Calculated properties

| crystal | system | functional | remark | result |
|---|---|---|---|---|
| bare Ru(0001) | surface Ru atom (bonded to 9 Ru, and to O of the adsorbate; level with the adsorbate-free surface's top heavy atom) beside intact adsorbed BuPO3H2, coverage 0.63 per nm² | RPBE ΔSCF on r2SCAN+rVV10 geometries | its lab check passed, but had no case like this | BE(Ru 3d5/2) relative to the Fermi edge with single-line experimental calibration 279.86 eV; EB(Ru 3d5/2) − EB(substrate Ru 3d5/2) -0.14 eV |
| a-Al2O3 functionalized with OH at 7.2 groups/nm² | Ru atom (in a molecule with no bond to the surface; bonded to 7 C) of intact adsorbed tricarbonyl(2,3-dimethylbutadiene)ruthenium, 0.90 nm⁻² coverage | r2SCAN ΔSCF on r2SCAN+rVV10 geometries | its lab check passed, but had no case like this; one small patch, and a learned potential made the glass; the surface is metastable, as it has a lower form; its calibration, in a metal, may not carry over; less sure for a transition metal in a compound | binding energy Eb of the ruthenium 3d5/2 level with respect to the vacuum level of the surface without adsorbates (calibrated to one measured line) 287.18 eV |